H-terminated Si(110) (one H per surface Si atom), recoil ejection of H from the surface, kicked atom H, the highest in the slab, with 1 H-Si bond to the surface, launched at 50° to the outward surface normal, azimuth random among open directions, cell area 1.25 nm², 0 K | r2SCAN molecular dynamics (remark: this method missed its lab check on differences between elements' cohesive energies) | threshold recoil energy 4.03 eV | ratio of the threshold recoil energy to the frozen-atom removal energy 1.15